D03-ordered Fe3Al, (100)-oriented surface
functional: r2SCAN meta-GGA
surface energy per unit area: 2.19 J/m^2

Hf1 Ru2 Zr1 [Fm-3m], (331)-oriented surface
functional: r2SCAN meta-GGA
surface energy per unit area: 2.57 J/m^2